| formula | symmetry | theory | specific surface energy [J/m2] |
|---|---|---|---|
| Cd$_3$HgO$_{14}$Ta$_4$ (110) surface | C2/m | DFT (r2SCAN) | 0.94 |